Simulation summary

Crystal, Symmetry, Functional, Result
NH4GaF4, I4/mcm, HSE06+D3, calculated min. direct gap 7.81 eV; theoretical density 3.08 g/cm3; formation energy with respect to competing phases 26 meV per atom
BeSn(BO3)F, P3, HSE06, calculated min. direct gap 4.87 eV